Computed values

DFT-r2SCAN gives the (10-11) surface of Hf4C3 (R-3m) (5.6 Å film) a work function of 4.32 eV.